Calculated properties

We ran DFT (r2SCAN) on a neutral Pt vacancy (V_Pt) (next to 5 Pd and 7 Pt) in Pd3Pt4 (#71) (in the palladium-rich limit, using a cell of 35 atoms) and found that its formation energy is 0.97 eV.